{"compound": "orthorhombic TaTi4Pt3", "space_group": "Cmmm, No. 65", "method": "LAK", "density of states within about 0.4 eV of the Fermi level [states/eV per atom]": 1.010}
{"compound": "orthorhombic TiPSe", "space_group": "Immm, No. 71", "method": "GGA-PBEsol", "formation energy [eV per atom]": -1.1}
{"compound": "monoclinic ZrSnPtS6", "space_group": "Cm, No. 8", "system": "neutral missing Zr atom (v_Zr), 36-atom host supercell", "method": "r2SCAN+rVV10", "mean outward shift of the defect site's first shell of neighbours [Å]": -0.215, "largest shift of a host atom [Å]": 1.083}
{"compound": "monoclinic Ca2Ag3AuGe2S4Se4", "space_group": "P2, No. 3", "method": "PBEsol+D3", "remark": "doubtful: it includes the strain energy of another functional's geometry", "formation energy [eV per atom]": -0.6}
{"compound": "rhombohedral Nb2O3", "space_group": "R-3, No. 148", "method": "r²SCAN", "volume [Å³ per atom]": 14}
{"compound": "rhombohedral GeSi8C", "space_group": "R3m, No. 160", "system": "Pb at the Si position (Pb_Si) (site 1 of 8), 1/32 substitution", "method": "HSE", "density of states within about 0.4 eV of the Fermi level [states/eV per atom]": 0.052}
{"compound": "rhombohedral Ta2CSb2", "space_group": "R-3m, No. 166", "method": "MACE-MPA-0 (machine-learned potential)", "remark": "doubtful: it includes the strain energy of another functional's geometry", "formation energy [eV per atom]": -0.4}
{"compound": "orthorhombic Ca5Cu2Cd", "space_group": "Fmmm, No. 69", "system": "La at the Ca position (La_Ca) (9-fold site), 1/20 substitution", "method": "r²SCAN", "density of states within about 0.4 eV of the Fermi level [states/eV per atom]": 0.717}
{"compound": "orthorhombic LaPdAs", "space_group": "Cmcm, No. 63", "method": "r²SCAN", "calculated band gap [eV]": 0.0}
{"compound": "orthorhombic ordered Mg0.5Hg0.5Te", "space_group": "Pmn2_1, No. 31", "method": "WC", "formation energy [eV per atom]": -0.5}
{"compound": "tetragonal ordered Hf0.4Zr0.4Ti0.2N", "space_group": "I4mm, No. 107", "method": "r²SCAN", "lattice constant a [Å]": 3.184, "lattice constant c [Å]": 22.57}
{"compound": "rhombohedral CrSnO2", "space_group": "R-3m, No. 166", "system": "N at the O position (N_O), 1/14 substitution", "method": "HISS", "density of states within about 0.4 eV of the Fermi level [states/eV per atom]": 0.075, "spin polarisation near the Fermi level [%]": 0.09, "largest spin moment on one atom [μB]": 2.653}
{"compound": "orthorhombic PtSnS(100) slab", "space_group": "Pca2_1, No. 29", "system": "12.2 Å thick film", "method": "HSE", "ionization potential [eV]": 5.0}
{"compound": "orthorhombic Ag3VSe4", "space_group": "Pmn2_1, No. 31", "system": "Ti at the vanadium position (Ti_V), 1/4 substitution", "method": "r²SCAN", "calculated widest gap near the Fermi level [eV]": 0.594, "calculated gap between filled and empty levels [eV]": 0.000}
{"compound": "monoclinic Mg5Ga2", "space_group": "C2/c, No. 15", "system": "Al at the Ga position (Al_Ga), 1/8 substitution", "method": "GGA-PBEsol", "substitution energy [eV]": 0.5}
{"compound": "cubic Y2O3", "space_group": "Ia-3, No. 206", "system": "In at the Y position (In_Y) (site 1 of 2), 1/16 substitution", "method": "HSE", "remark": "doubtful: it includes the strain energy of another functional's geometry", "substitution energy [eV]": 5.5}
{"compound": "L12 TaIr3", "space_group": "Pm-3m, No. 221", "system": "Mn at the Ta position (Mn_Ta), 1/8 substitution", "method": "MS-B86bl", "remark": "doubtful: it includes the strain energy of another functional's geometry", "substitution energy [eV]": 2.2}
{"compound": "tetragonal Cs2CuAuCl2Br4(100) slab", "space_group": "I4/mmm, No. 139", "system": "14.9 Å thick film", "method": "GGA-PBEsol", "surface energy [J/m²]": 0.1}
{"compound": "tetragonal YRuPdSi2", "space_group": "I-4m2, No. 119", "system": "neutral interstitial H atom (H_i), 25-atom host supercell", "method": "r²SCAN", "density of states within about 0.4 eV of the Fermi level [states/eV per atom]": 0.403}
{"compound": "monoclinic InAl2P2As", "space_group": "Cm, No. 8", "method": "PET-OMat-S (machine-learned potential)", "volume [Å³ per atom]": 23}
{"compound": "rhombohedral InGaZnO4", "space_group": "R3m, No. 160", "system": "Re at the Zn position (Re_Zn), 1/4 substitution", "method": "GGA-PBEsol", "calculated widest gap near the Fermi level [eV]": 1.257, "calculated gap between filled and empty levels [eV]": 0.000, "lab value": "undoped InGaZnO4 (R-3m): band gap = 3.5 eV (single crystal)"}
{"compound": "tetragonal Ta3Mo2", "space_group": "I4/mmm, No. 139", "method": "GGA-PBEsol", "density of states within about 0.4 eV of the Fermi level [states/eV per atom]": 0.881}
{"compound": "tetragonal V5Ru2Fe(100) slab", "space_group": "I4/mmm, No. 139", "system": "8.3 Å thick film", "method": "HSE", "density of states within about 0.2 eV of the Fermi level [states/eV per atom]": 0.605}
{"compound": "triclinic MgCdZn4S2Se4", "space_group": "P1, No. 1", "method": "WC", "volume [Å³ per atom]": 23}